Calculated properties

r2SCAN+rVV10 gives XeF₂ on mono-Cl-terminated Si(100)-(2×1), both dimer atoms carrying one Cl each (non-dissociative adsorption, θ = 0.85 nm⁻²) (remark: at best metastable, as a reacted form is lower in r2SCAN+rVV10) a shortest adsorbate-surface Xe(ads)···Cl(surf) contact (non-bonded) of 3.66 Å and a largest change in Xe-F bond length on adsorption of 0.047 Å.